Computed values

orthorhombic Cu<sub>2</sub>BiSbS<sub>2</sub>F<sub>4</sub> in Amm2 | PET-MAD-S 1.6 (machine-learned potential) (remark: doubtful: the cell and its end members may not have kept one structure) | ΔE<sub>mix</sub> vs. Cmcm CuBiSF<sub>2</sub> and Cmcm CuSbSF<sub>2</sub> 6.103 meV atom⁻¹